DFT results

PBE gives monoclinic AsCo2S2Sb in P2_1 a lattice constant a of 5.724 Å, a lattice constant b of 5.728 Å, a lattice constant c of 5.735 Å, a density of 6.689 g/cm³, a mean distance to the nearest neighbour of 2.338 Å and a β of the conventional cell of 90.85 °. PBEsol predicts that lithium on the copper site (next to 8 Al, 5 Cu and 1 Ir) in orthorhombic Al6Cu5Ir in Pmmm (1 out of 10) has a lattice constant a of 2.967 Å, a lattice constant b of 6.052 Å, a lattice constant c of 8.703 Å, a mean distance from the doped site to its 14 nearest neighbours of 2.743 Å and a change in volume per atom of 0.454 %.